Crystal; Symmetry; Method; Remark; E_mix (ref. SiO2 and GeO2, both Fd-3m) [meV/atom]
ordered Si0.5Ge0.5O2; F-43m; r²SCAN+rVV10; doubtful: it includes the strain energy of another functional's geometry; 6.597